When Ca<sub>2</sub>PdCu<sub>4</sub>Ge<sub>3</sub> [P-4m2, #115] is calculated with r2SCAN+SOC, the electronic density of states near the Fermi level (within about 0.4 eV) is 0.383 states/eV per atom.
We ran rev-vdW-DF2 on HfZrTi<sub>6</sub>Ge<sub>4</sub> [Amm2, #38] and found that its electronic density of states near the Fermi level (within about 0.4 eV) is 0.971 states/eV per atom.
When a neutral missing nitrogen atom (next to 2 Mo and 3 Ta) in Ta<sub>2</sub>MoN<sub>3</sub> [Pmc2<sub>1</sub>, #26] (24-atom supercell) is calculated with r2SCAN+SOC, the electronic density of states near the Fermi level (within about 0.4 eV) is 0.387 states/eV per atom.
When Ag<sub>8</sub>Sn<sub>3</sub> [C2/m, #12] is calculated with v2-sregTM, the electronic density of states near the Fermi level (within about 0.4 eV) is 0.311 states/eV per atom.
We ran r2SCAN+rVV10 on substitutional tin on the gallium site in GaBSb<sub>2</sub> [R3m, #160] (25% Sn substitution) and found that its electronic density of states near the Fermi level (within about 0.4 eV) is 0.249 states/eV per atom.
When substitutional sodium on the zirconium site in HfZr<sub>2</sub>NbN<sub>4</sub> [P4/mmm, #123] (1-in-8 replacement) is calculated with DFT (PBEsol), the electronic density of states near the Fermi level (within about 0.4 eV) is 0.322 states/eV per atom.
When Co<sub>2</sub>GaSn<sub>3</sub> [Fmm2, #42] is calculated with BEEF-vdW, the electronic density of states near the Fermi level (within about 0.4 eV) is 0.750 states/eV per atom.
When Bi3Sb2Se [C2/m] is calculated with DFT (PBEsol), the electronic density of states near the Fermi level (within about 0.4 eV) is 0.469 states/eV per atom, the G<sub>Hill</sub> is 14.93 GPa, the E<sub>Hill</sub> is 41.32 GPa, the Poisson's ratio (Voigt–Reuss–Hill average) is 0.384, the polycrystalline P-wave velocity is 3.008 km/s and the speed of sound (shear waves, polycrystal) is 1.305 km/s.
When Zr<sub>4</sub>AuAs [P4/mcc, #124] is calculated with DFT (LDA), the electronic density of states near the Fermi level (within about 0.4 eV) is 0.835 states/eV per atom.
When a neutral zinc antisite on the palladium site in Mg<sub>3</sub>PtPd<sub>2</sub>Zn<sub>3</sub> [P-62m, #189] (27-atom supercell) is calculated with vdW-DF-cx, the electronic density of states near the Fermi level (within about 0.4 eV) is 0.346 states/eV per atom.
We ran SG4 on AgGaSe2 [C2/m] and found that its electronic density of states near the Fermi level (within about 0.4 eV) is 0.346 states/eV per atom.
When Mg<sub>2</sub>YGa<sub>4</sub> [C2/c, #15] is calculated with BEEF-vdW, the electronic density of states near the Fermi level (within about 0.4 eV) is 0.419 states/eV per atom.
When the neutral germanium self-interstitial in SnGe<sub>5</sub>Si<sub>8</sub> [R3m, #160] (42-atom supercell) is calculated with hybrid DFT (HSE06), the electronic density of states near the Fermi level (within about 0.4 eV) is 0.101 states/eV per atom.
When a neutral tantalum antisite on the titanium site in ZrTiTa<sub>2</sub>N<sub>4</sub> [Pmm2, #25] (32-atom supercell) is calculated with r2SCAN+SOC, the electronic density of states near the Fermi level (within about 0.4 eV) is 0.339 states/eV per atom.
We ran hybrid DFT (HSE06) on substitutional calcium on the strontium site in SrAuSi [P-3m1, #164] (1-in-18 replacement) and found that its electronic density of states near the Fermi level (within about 0.4 eV) is 0.552 states/eV per atom.
When a neutral carbon interstitial defect in YbRhIn<sub>5</sub> [P4/mmm, #123] (28-atom supercell) is calculated with hybrid DFT (HSE06) (remark: doubtful), the electronic density of states near the Fermi level (within about 0.4 eV) is 0.291 states/eV per atom.
When a neutral missing palladium atom in FeCo<sub>2</sub>PdNi<sub>4</sub> [P-4m2, #115] (32-atom supercell) is calculated with BEEF-vdW, the electronic density of states near the Fermi level (within about 0.4 eV) is 1.137 states/eV per atom, the spin polarisation in the vicinity of the Fermi level is -69.39 %, the total magnetization of the cell is 35.68 μB and the maximum spin magnetic moment on a single atom is 2.753 μB.
We ran HISS on Ni<sub>2</sub>Ge [P6<sub>3</sub>/mmc, #194] and found that its electronic density of states near the Fermi level (within about 0.4 eV) is 0.354 states/eV per atom.
We ran TM on substitutional tantalum on the uranium site in UMoB<sub>4</sub> [Cmmm, #65] (1-in-4 replacement) and found that its electronic density of states near the Fermi level (within about 0.4 eV) is 0.625 states/eV per atom, its spin polarisation in the vicinity of the Fermi level is 10.54 % and its maximum spin magnetic moment on a single atom is 0.610 μB.
When Sr3SbO6 [R-3] is calculated with TM, the electronic density of states near the Fermi level (within about 0.4 eV) is 0.844 states/eV per atom.
When Pt substituting for Al (site 2 of 2) in Al4Zr2C5 [R-3m] (25% Pt) is calculated with hybrid DFT (HSE06), the electronic density of states near the Fermi level (within about 0.4 eV) is 0.100 states/eV per atom.
When a neutral missing gallium atom (13-fold site) in BaIr<sub>2</sub>PdGa<sub>4</sub> [R-3m, #166] (32-atom supercell) is calculated with DFT (r2SCAN), the electronic density of states near the Fermi level (within about 0.4 eV) is 0.431 states/eV per atom.
We ran hybrid DFT (HSE06) on Mg<sub>3</sub>La<sub>4</sub>Co<sub>2</sub> [P2/m, #10] and found that its electronic density of states near the Fermi level (within about 0.4 eV) is 0.709 states/eV per atom.
When Zn<sub>2</sub>Pt<sub>19</sub>Ag<sub>15</sub> [Cm, #8] (distant dopant pair) is calculated with BEEF-vdW, the electronic density of states near the Fermi level (within about 0.4 eV) is 0.705 states/eV per atom.
We ran mBEEF on a neutral Co vacancy (4-fold site) in FeCo6P4 [P-6m2] (33-atom cell) (remark: not the ground state) and found that its electronic density of states near the Fermi level (within about 0.4 eV) is 0.512 states/eV per atom, its spin polarisation in the vicinity of the Fermi level is -27.69 %, its total magnetization of the cell is 10.52 μB and its maximum spin magnetic moment on a single atom is 3.044 μB.
When Nb<sub>3</sub>Fe<sub>7</sub>CoAl [P3m1, #156] is calculated with HSE12s (remark: not the ground state), the electronic density of states near the Fermi level (within about 0.4 eV) is 0.434 states/eV per atom, the spin polarisation in the vicinity of the Fermi level is 16.27 % and the maximum spin magnetic moment on a single atom is 3.270 μB.
When substitutional bismuth on the titanium site (site 1 of 4) in Ti<sub>7</sub>NbN<sub>8</sub> [R-3m, #166] (14.3% Bi substitution) is calculated with HISS, the electronic density of states near the Fermi level (within about 0.4 eV) is 0.250 states/eV per atom.
We ran r2SCAN+SOC on substitutional zinc on the copper site in YbCuBi [Cmc2<sub>1</sub>, #36] (1-in-8 replacement) (remark: doubtful) and found that its electronic density of states near the Fermi level (within about 0.4 eV) is 2.888 states/eV per atom.
When a neutral lithium interstitial defect in ordered ScP<sub>0.5</sub>As<sub>0.5</sub> [R-3m, #166] (28-atom supercell) is calculated with r2SCAN+D3(BJ), the electronic density of states near the Fermi level (within about 0.4 eV) is 0.138 states/eV per atom.
When a neutral missing gold atom in Ca<sub>2</sub>Ir<sub>3</sub>AuGe<sub>4</sub> [P-4m2, #115] (40-atom supercell) is calculated with rSCAN, the electronic density of states near the Fermi level (within about 0.4 eV) is 0.487 states/eV per atom.
When substitutional molybdenum on the tantalum site in Ta<sub>2</sub>WN<sub>3</sub> [P31m, #157] (1-in-12 replacement) is calculated with rev-vdW-DF2 (remark: doubtful: the cells may differ in a second way, such as a distortion that only some of them made, so their differences needn't come from the stated change), the electronic density of states near the Fermi level (within about 0.4 eV) is 0.420 states/eV per atom.
We ran HISS on substitutional bromine on the fluorine site in LiWF<sub>6</sub> [Fm-3m, #225] (1-in-24 replacement) and found that its electronic density of states near the Fermi level (within about 0.4 eV) is 0.343 states/eV per atom.